Crystal, Symmetry, Functional, Shear modulus [GPa], Young's modulus [GPa]
Mg17InAl11, Cm, r2SCAN meta-GGA, 26, 67
Fe2Co3Ge, Immm, r2SCAN meta-GGA, 106, 271
HfNi2Ir, P4/mmm, r2SCAN meta-GGA, 109, 280
Nd4Ni3Ga, Pmm2, r2SCAN meta-GGA, 16, 45
Nb3Te4Se2, C2/m, r2SCAN+rVV10, 27, 65
LaRu2Al2B, P4/mmm, r2SCAN meta-GGA, 99, 240
CdIBr, R3m, r2SCAN+rVV10, 10, 25
InMo6Se4S4, P1, r2SCAN meta-GGA, 25, 67
Cs3Mo2Cl9, P63/mmc, r2SCAN+U+rVV10, 9, 23
Eu3V2O7, I4/mmm, r2SCAN meta-GGA, 91, 233
Co7Pt, Fm-3m, DFT (PBEsol), 115, 299
Ag2MoO4, Fd-3m, r2SCAN+rVV10, 13, 38